DFT results

Compound; Space group; Method; Tuned percentage of short-range HF exchange [%]; Wannier spread Ω of the orbital used for tuning [Å²]
BaCuScSe3; Cmcm; an optimally tuned hybrid (PBE-based); 33.9; 2.71
Ba2TaN3; C2/c; an optimally tuned hybrid (PBE-based); 15.5; 2.48
tetragonal double perovskite Sr2GaSbO6; -; an optimally tuned hybrid (PBE-based); 26.8; 1.05
Bi12SnO20; I23; an optimally tuned hybrid (PBE-based); 19.3; 1.72
YI3; R-3; an optimally tuned hybrid (PBE-based); 46.8; 2.40
SrPbO3 (strontium metaplumbate); R3c; an optimally tuned hybrid (PBE-based); 18.4; 1.19
Na2LiGa3Te6; I-42d; an optimally tuned hybrid (PBE-based); 35.5; 3.14
KCaBi; Pnma; an optimally tuned hybrid (PBE-based); 36.2; 4.21
LiCa3Ag2P3; Amm2; an optimally tuned hybrid (PBE-based); 22.4; 3.11
Tl2BaS2; R-3m; an optimally tuned hybrid (PBE-based); 23.2; 4.93
Rb2PtH3I3; P31m; an optimally tuned hybrid (PBE-based); 44.9; 2.58
Ga4Al2O9; P-3c1; an optimally tuned hybrid (PBE-based); 26.6; 1.19
Na3ReO2N2; Fmm2; an optimally tuned hybrid (PBE-based); 27.3; 3.71
Rb2TlH3S3; Cm; an optimally tuned hybrid (PBE-based); 45.7; 2.53
delafossite copper(I) gallium oxide; -; an optimally tuned hybrid (PBE-based); 26.0; 0.97
alpha-zirconium nitride iodide; -; an optimally tuned hybrid (PBE-based); 42.9; 2.26
CsInSCl2; Pnma; an optimally tuned hybrid (PBE-based); 31.1; 2.19
YSeCl; Pmmn; an optimally tuned hybrid (PBE-based); 36.7; 2.44
anti-CdCl2-type Cs2O; R-3m; an optimally tuned hybrid (PBE-based); 14.7; 2.45
AgScS2; Fd-3m; an optimally tuned hybrid (PBE-based); 27.1; 2.25
Rb2Cd2Si2O7; P-31m; an optimally tuned hybrid (PBE-based); 30.5; 0.87
MgAlSbTe; Pmn21; an optimally tuned hybrid (PBE-based); 31.2; 3.78
beta-trimagnesium diarsenide; -; an optimally tuned hybrid (PBE-based); 28.2; 3.30
Na4HgAs2; R-3m; an optimally tuned hybrid (PBE-based); 29.8; 3.41
ordered BiBr1.5Cl1.5; P-3; an optimally tuned hybrid (PBE-based); 36.8; 1.76
Cd2P3Cl; C2/c; an optimally tuned hybrid (PBE-based); 39.0; 1.52
AgNO3 (silver(I) nitrate); R3c; an optimally tuned hybrid (PBE-based); 44.8; 0.82
Na3Cu3P2; P-3m1; an optimally tuned hybrid (PBE-based); 24.2; 3.44
LiSrGaN2; P21/c; an optimally tuned hybrid (PBE-based); 17.9; 1.95
Rb2NaTlBr6; Fm-3m; an optimally tuned hybrid (PBE-based); 42.1; 1.77
AlOBr (aluminium oxybromide); Pmmn; an optimally tuned hybrid (PBE-based); 47.1; 1.66
hexagonal LaCl3; P63/m; an optimally tuned hybrid (PBE-based); 42.5; 1.56